Calculated properties

NbInSn (Cmce) by DFT-r2SCAN → density 7.84 g/cm³, energy above competing phases 38 meV/atom, cohesive energy 4.13 eV/atom, states at Fermi level 0.36 per eV per atom
cubic PbZrO<sub>3</sub> by DFT-r2SCAN → density 7.99 g/cm³, energy above competing phases 92 meV/atom, cohesive energy 6.06 eV/atom [experimental value: density = 7.9826 g/cm³ (cubic perovskite, 520 K, X-ray density from lattice constant)]
tetragonal MoSiO<sub>5</sub> (P4/n) by DFT-r2SCAN → density 3.96 g/cm³, energy above competing phases 38 meV/atom, cohesive energy 5.94 eV/atom
spinel MnFe<sub>2</sub>O<sub>4</sub> by r2SCAN+U+rVV10 → density 4.97 g/cm³, energy above competing phases -35 meV/atom [experimental value: density = 4.87 g/cm³ (spinel, X-ray density)]